First-principles data

Task: estimate the r2SCAN result for Ge1 Rb2 Te4 Zn1 (#121).
Answer: heat of formation -0.73 eV per atom

Task: estimate the HSE06 result for O8 Pb1 Si2 Sn1 (#65).
Answer: theoretical lowest direct bandgap 2.781 eV

Q: What does r2SCAN give for Be1 Hg1 Mg1 Te3 (#44)?
A: The theoretical lowest direct bandgap is 1.444 eV.

Task: estimate the PBEsol result for C1 Ga1 Hf1 Ta1 (#164).
Answer: elastic stiffness c33 293.8 GPa, elastic stiffness c44 130.5 GPa, Voigt-Reuss-Hill Poisson ratio ν_VRH 0.223, polycrystalline longitudinal sound velocity 5.227 km s⁻¹, shear sound speed (polycrystalline) 3.122 km s⁻¹ and Debye temperature from elastic constants 418.1 K

Q: What does HISS give for Br1 I1 Pb1 (#166)?
A: The theoretical lowest direct bandgap is 3.179 eV.

Task: estimate the MACE-MPA-0+D3(BJ) (machine-learned potential) result for Cd4 S5 Sn1 (#44) (remark: without LO-TO splitting).
Answer: highest Γ-point phonon frequency 279 cm⁻¹

Task: estimate the PET-OMat-S (machine-learned potential) result for Co4 Ge1 Mn3 (#139) ((100)-plane biaxial strain: +1.6%).
Answer: atomic volume 11.8 Å3/atom

Q: What does optPBE-vdW give for 1T-PdSe2 (#164) (pressurized to 2 GPa)?
A: The lowest zone-center optical phonon frequency (negative if imaginary) is 106.8 cm⁻¹.

Q: What does PBEsol give for Al2 Ga1 N2 P1 (#119)?
A: The atomic volume is 13.6 Å3/atom.

Task: estimate the HSE06 result for Ba1 Ir1 O6 Rh1 (#149) (uniaxial strain ∥ [0001]: -0.5%).
Answer: energy relative to the unstrained structure 0.100 meV/atom and axial stress under uniaxial loading (tensile positive) -0.426 GPa

Q: What does LDA give for Mo3Al (Immm)?
A: The atomic volume is 14.9 Å3/atom.

Task: estimate the r2SCAN result for In2 Li1 S2 Sb1 (#119).
Answer: density 4.417 g/cc, ⟨d_NN⟩ 2.539 angstrom, a 4.311 angstrom, cell length c 17.09 angstrom and ⟨d_NN⟩ (Sb site, 4-fold coordination) 2.767 angstrom

Q: What does PBEsol+SOC give for CuF3 (C2/m)?
A: The theoretical band-gap energy is 0.61 eV.

Q: What does r2SCAN give for In2 O3 (#62)?
A: The heat of formation is -1.63 eV per atom.
In the lab, In2 O3 (Ia-3) shows a formation enthalpy of -930.9 kJ/mol (298 K).

Task: estimate the PBEsol result for Cu1 Mo1 Ti1 (#129).
Answer: atomic volume 14.2 Å3/atom

Q: What does HSE06 give for Sc5Nb2O12 (C2/m)?
A: The electronic DOS in a window of about ±0.4 eV centered on the Fermi energy is 0.049 states/eV per atom.